Task: estimate the BLYP result for Mg2SiGe2 [Cm].
Answer: DOS within ~0.2 eV of EF 0.258 states/eV per atom

Task: estimate the DFT (PBEsol) result for MoN [P63/mmc] (under 6 GPa pressure).
Answer: DOS within ~0.2 eV of EF 0.371 states/eV per atom

Task: estimate the r2SCAN meta-GGA result for Sn3SiGe4 [Cm] (at 2 GPa).
Answer: DOS within ~0.2 eV of EF 0.065 states/eV per atom

Q: What does DFT-LDA give for HfZrMo4 [F-43m]?
A: The DOS within ~0.2 eV of EF is 0.539 states/eV per atom.

Q: What does WC give for PtCuGa4 [P4/mmm]?
A: The DOS within ~0.2 eV of EF is 0.316 states/eV per atom.

Task: estimate the r2SCAN meta-GGA result for AgPdO2 [Pmmm] (constrained to the AgCuO2 lattice).
Answer: DOS within ~0.2 eV of EF 0.381 states/eV per atom and average electron speed at the Fermi level 3.386 10⁵ m/s

Task: estimate the DFT-LDA result for SrPbCu2O2S2 [P3m1].
Answer: DOS within ~0.2 eV of EF 0.766 states/eV per atom

Q: What does r2SCAN meta-GGA give for Ir3Pb2Al [P4/mmm]?
A: The DOS within ~0.2 eV of EF is 0.406 states/eV per atom.

Task: estimate the r²SCAN+SOC result for In3BN2P2 [P-4m2] (+1.5% biaxial strain in the (001) plane).
Answer: DOS within ~0.2 eV of EF 0.079 states/eV per atom, energy difference ΔE with respect to the unstrained lattice 3.614 meV atom⁻¹ and average in-plane normal stress (+ tensile, − compressive) 2.279 GPa

Task: estimate the r²SCAN+rVV10 result for MoNiSi2 [P4/nmm].
Answer: DOS within ~0.2 eV of EF 0.222 states/eV per atom

Task: estimate the DFT (PBEsol) result for RuCoGa2 [P4/mmm].
Answer: DOS within ~0.2 eV of EF 0.563 states/eV per atom, average electron speed at the Fermi level 3.980 10⁵ m/s, shear modulus (VRH average) 105.8 GPa, Young's modulus (Voigt–Reuss–Hill average) 272.6 GPa, c11 362.1 GPa and c12 119.0 GPa

Task: estimate the HSE06 hybrid DFT result for Lu2PdAg [P4/mmm] (constrained to the Y2PdAg lattice).
Answer: DOS within ~0.2 eV of EF 0.465 states/eV per atom

Task: estimate the DFT (PBEsol) result for ZrVMo [Imma].
Answer: DOS within ~0.2 eV of EF 1.094 states/eV per atom, direction-averaged ωp 4.208 eV and bulk resistivity × MFP, directional mean 9.518 10⁻¹⁶ Ω m²

Task: estimate the WC result for VFeSb [P63/mmc] (uniaxial ε_[1-100] = +3%, ε⊥ = 0).
Answer: DOS within ~0.2 eV of EF 1.441 states/eV per atom

Q: What does sX-LDA give for Zr3NiAgCuAl3 [P-6]?
A: The DOS within ~0.2 eV of EF is 0.396 states/eV per atom.

Task: estimate the DFT-LDA result for TaMoSSe3 [P3m1].
Answer: DOS within ~0.2 eV of EF 0.440 states/eV per atom

Task: estimate the BLYP result for NiAl [Imma].
Answer: DOS within ~0.2 eV of EF 0.243 states/eV per atom and average electron speed at the Fermi level 6.985 10⁵ m/s

Q: What does r2SCAN meta-GGA give for ScPd5Sb [P4/mmm]?
A: The DOS within ~0.2 eV of EF is 0.212 states/eV per atom.

Task: estimate the DFT (PBEsol) result for K3ZnF6 [P-1] (+3% biaxial (001) strain at constant perpendicular cell length) (remark: doubtful: a missing or small moment may come from starting with too little spin, or none).
Answer: DOS within ~0.2 eV of EF 1.041 states/eV per atom

Q: What does LDA (VWN) give for 2H-TaSe2 [P63/mmc]?
A: The DOS within ~0.2 eV of EF is 0.838 states/eV per atom.

Task: estimate the r2SCAN meta-GGA result for Co5Al4Ge [P4/mmm] (+0.5% uniaxial strain along [001]).
Answer: DOS within ~0.2 eV of EF 0.333 states/eV per atom, spin polarization around the Fermi energy 31.77 %, maximum site-projected spin moment 0.759 Bohr magnetons, energy difference ΔE with respect to the unstrained lattice 0.217 meV atom⁻¹ and axial stress under uniaxial loading (tensile positive) 1.143 GPa

Q: What does PBEsol+D3 give for AlSe [P63/mmc]?
A: The DOS within ~0.2 eV of EF is 0.323 states/eV per atom and the average electron speed at the Fermi level is 7.455 10⁵ m/s.

Q: What does DFT (PBEsol) give for Hf2C [R-3m]?
A: The DOS within ~0.2 eV of EF is 0.542 states/eV per atom, the average electron speed at the Fermi level is 3.971 10⁵ m/s, the shear modulus (VRH average) is 76.71 GPa, the Young's modulus (Voigt–Reuss–Hill average) is 196.2 GPa, the c11 is 309.9 GPa and the c12 is 73.63 GPa.

Q: What does BLYP give for MoNi2Ga [P4/mmm]?
A: The DOS within ~0.2 eV of EF is 0.918 states/eV per atom.